DFT results

In3BNP3 (Cm) by GGA-PBEsol -> Voigt–Reuss–Hill shear modulus 45.65 GPa, E_Hill 117.9 GPa, maximum zone-centre vibrational frequency of the computational cell 871.6 1/cm, Voigt-Reuss-Hill Poisson ratio ν_VRH 0.291, longitudinal acoustic velocity (polycrystalline average) 5.471 km/s, isotropic aggregate V_S 2.969 km/s
UN (Fm-3m) by MACE-MPA-0 (machine-learned potential) -> Voigt–Reuss–Hill shear modulus 71.52 GPa, E_Hill 192.1 GPa, stiffness matrix element C11 339.1 GPa, stiffness matrix element C12 135.6 GPa, stiffness matrix element C44 56.31 GPa, Voigt-Reuss-Hill Poisson ratio ν_VRH 0.343; vs experimental value: shear modulus 101 GPa (NaCl type), Young's modulus 265 GPa (cubic, 300 to 700 K), Poisson's ratio 0.24 (cubic)
SrPd2InSi (P4/nmm) by PET-OMat-S (machine-learned potential) -> Voigt–Reuss–Hill shear modulus 27.09 GPa, E_Hill 73.00 GPa, stiffness matrix element C11 116.0 GPa, stiffness matrix element C12 47.47 GPa, stiffness matrix element C13 70.15 GPa, stiffness matrix element C33 115.3 GPa
ordered Ba0.5Sr2.5Ti2O7 (Cmmm) by rigid-ion Morse (force field) -> Voigt–Reuss–Hill shear modulus 65.39 GPa, E_Hill 168.6 GPa, maximum zone-centre vibrational frequency of the computational cell 820.4 1/cm, energy of mixing ΔE_mix (reference states: Sr3Ti2O7 and Ba3Ti2O7, both in space group I4/mmm) 2.200 meV per atom, Voigt-Reuss-Hill Poisson ratio ν_VRH 0.289, longitudinal acoustic velocity (polycrystalline average) 6.545 km/s
FeCoPtNi (R3m) by EAM (force field) (remark: doubtful: the cell is unstable against strain in DFT) -> Voigt–Reuss–Hill shear modulus 49.72 GPa, E_Hill 136.2 GPa, stiffness matrix element C11 272.4 GPa, stiffness matrix element C12 143.1 GPa, stiffness matrix element C13 113.5 GPa, stiffness matrix element C33 278.1 GPa
ordered CsI1.5Br0.5 (Cm) by CAM-B3LYP -> Voigt–Reuss–Hill shear modulus 1.81 GPa, E_Hill 4.92 GPa, maximum zone-centre vibrational frequency of the computational cell 183.9 1/cm, Voigt-Reuss-Hill Poisson ratio ν_VRH 0.358, longitudinal acoustic velocity (polycrystalline average) 1.552 km/s, isotropic aggregate V_S 0.730 km/s
VPd (P4/nmm) by PET-OMat-S (machine-learned potential) -> Voigt–Reuss–Hill shear modulus 27.17 GPa, E_Hill 77.59 GPa, stiffness matrix element C11 203.5 GPa, stiffness matrix element C12 197.2 GPa, stiffness matrix element C13 155.2 GPa, stiffness matrix element C33 202.0 GPa
Pt2SnSb3 (Pm) by PET-MAD-S 1.6 (machine-learned potential) -> Voigt–Reuss–Hill shear modulus 42.72 GPa, E_Hill 110.9 GPa, Voigt-Reuss-Hill Poisson ratio ν_VRH 0.298
Pd2Cu5 (C2/m) by EAM (force field) -> Voigt–Reuss–Hill shear modulus 30.31 GPa, E_Hill 84.25 GPa, maximum zone-centre vibrational frequency of the computational cell 230.6 1/cm, Voigt-Reuss-Hill Poisson ratio ν_VRH 0.390, longitudinal acoustic velocity (polycrystalline average) 4.131 km/s, isotropic aggregate V_S 1.756 km/s
TaNb3Sn2O12 (P1) by MACE-MPA-0 (machine-learned potential) -> Voigt–Reuss–Hill shear modulus 41.94 GPa, E_Hill 108.7 GPa, maximum zone-centre vibrational frequency of the computational cell 830.4 1/cm, energy of mixing ΔE_mix (reference states: Ta2SnO6 and Nb2SnO6, both in space group C2/c) 0.320 meV per atom, Voigt-Reuss-Hill Poisson ratio ν_VRH 0.295, longitudinal acoustic velocity (polycrystalline average) 4.899 km/s
Ta6MoW4Co (Imm2) by PET-OMat-S (machine-learned potential) -> Voigt–Reuss–Hill shear modulus 81.72 GPa, E_Hill 219.0 GPa, maximum zone-centre vibrational frequency of the computational cell 223.5 1/cm, energy of mixing ΔE_mix (reference states: Ta6Mo5Co and Ta6W5Co, both in space group Immm) 3.155 meV per atom, Voigt-Reuss-Hill Poisson ratio ν_VRH 0.340, longitudinal acoustic velocity (polycrystalline average) 4.529 km/s
ScCl2Br (C2/m) by r2SCAN+D3(BJ) -> Voigt–Reuss–Hill shear modulus 9.26 GPa, E_Hill 23.59 GPa, Voigt-Reuss-Hill Poisson ratio ν_VRH 0.274
Ag5AuGe2 (Amm2) by PET-MAD-S 1.6 (machine-learned potential) -> Voigt–Reuss–Hill shear modulus 13.22 GPa, E_Hill 37.94 GPa, maximum zone-centre vibrational frequency of the computational cell 158.1 1/cm, energy of mixing ΔE_mix (reference states: Ag3Ge and Au3Ge, both in space group P63/mmc) -12.10 meV per atom, Voigt-Reuss-Hill Poisson ratio ν_VRH 0.435, longitudinal acoustic velocity (polycrystalline average) 3.295 km/s
ScCoBN (P4/nmm) by PET-OMat-S (machine-learned potential) -> Voigt–Reuss–Hill shear modulus 114.0 GPa, E_Hill 289.2 GPa, stiffness matrix element C11 317.8 GPa, stiffness matrix element C12 126.8 GPa, stiffness matrix element C13 152.0 GPa, stiffness matrix element C33 394.6 GPa
ordered Cd0.5Zn0.5S (I-42d) by Stillinger-Weber (force field) -> Voigt–Reuss–Hill shear modulus 34.01 GPa, E_Hill 88.11 GPa, stiffness matrix element C11 110.8 GPa, stiffness matrix element C12 54.72 GPa, stiffness matrix element C13 51.94 GPa, stiffness matrix element C33 107.5 GPa
Sr2Ca2SnPb3Te8 (C2/m) by PET-OMAD-S (machine-learned potential) -> Voigt–Reuss–Hill shear modulus 21.71 GPa, E_Hill 54.96 GPa, maximum zone-centre vibrational frequency of the computational cell 162.8 1/cm, energy of mixing ΔE_mix (reference states: SrCaSn2Te4 and SrCaPb2Te4, both in space group P2/m) -1.368 meV per atom, Voigt-Reuss-Hill Poisson ratio ν_VRH 0.266, longitudinal acoustic velocity (polycrystalline average) 3.310 km/s